First-principles data

1. O vacancy with added S near the amorphous SiO2/amorphous InGaZnO4 interface, 0.3 Å into the amorphous SiO2 from interface 1: r2SCAN (remark: one site in one model; a metastable level in HSE06; the same calculation in HSE06 missed its lab check) transition level above valence band of amorphous InGaZnO4 (+1/0) 0.28 eV
2. extra O atom at an interstitial site near the amorphous HfO2/amorphous InGaZnO4 interface, 5.9 Å into the amorphous InGaZnO4 from interface 2, bonded to 1 In + 1 O + 1 Zn at charge 0, bonded to 1 Ga + 1 In + 1 Zn at charge -2: HISS (remark: one site in one model; its depth differs with its charge; the same calculation in HSE06 missed its lab check) transition level above valence band of amorphous InGaZnO4 (0/-2) 2.48 eV
3. near-interface O vacancy with 2 N substituted for 2 O beside it, for amorphous Al2O3 on amorphous InGaZnO4, 1.2 Å into the amorphous Al2O3 from interface 1: HSE06 (remark: one site in one model; includes a wider rearrangement of the stack; an unsure charge correction; this method missed its lab check) transition level above valence band of amorphous InGaZnO4 (+4/0) 1.58 eV